Computed values

r²SCAN run on NbSiB in Cmcm finished: net moment = 0.0 μB per atom
r2SCAN+rVV10 run on AgAuCl4 in I4/mcm finished: net moment = 0.0 μB per atom